formula; space group; case; method; remark; result
c-indium oxide; -; migration of the Mn interstitial, path: the lowest for long-range travel, charge +3; HSE06; "depends on the cell's size; a rival form or path lies close; not checked against measurements"; migration volume (positive if pressure raises the barrier) 5.1 Å³
rock-salt TiN; Fm-3m; S migration by the vacancy mechanism, path: the lowest for long-range travel, on N's site, paired with a vacancy of N; RPBE; "a rival form or path lies close; not checked against measurements"; "migration volume (positive if pressure raises the barrier) 3.4 Å³; slope of the migration barrier with tensile biaxial strain in the (001) plane (minimum over orientations) -313 meV/%; slope of the migration barrier with tensile biaxial strain in the (001) plane (maximum over orientations) 27 meV/%; slope of the migration barrier with tensile strain under uniaxial stress along [100] (minimum over orientations) -128 meV/%; slope of the migration barrier with tensile strain under uniaxial stress along [100] (maximum over orientations) 150 meV/%"
gallium arsenide; -; migration of the Al interstitial, path: the lowest for long-range travel, charge +1; PBEsol; "a rival form or path lies close; the same calculation in r2SCAN missed its lab check"; "migration volume (positive if pressure raises the barrier) 5.2 Å³; slope of the migration barrier with tensile biaxial strain in the (001) plane -25 meV/%; slope of the migration barrier with tensile strain under uniaxial stress along [110] (minimum over orientations) -42 meV/%; slope of the migration barrier with tensile strain under uniaxial stress along [110] (maximum over orientations) 18 meV/%"
aluminum; -; diffusion of Al-site Mo via Al vacancies, path: the lowest for long-range travel; PBEsol; this method missed its lab check; "migration volume (positive if pressure raises the barrier) 2.8 Å³; slope of the migration barrier with tensile biaxial strain in the (111) plane (minimum over orientations) -45 meV/%; slope of the migration barrier with tensile biaxial strain in the (111) plane (maximum over orientations) 13 meV/%; slope of the migration barrier with tensile strain under uniaxial stress along [100] (minimum over orientations) -79 meV/%; slope of the migration barrier with tensile strain under uniaxial stress along [100] (maximum over orientations) 33 meV/%"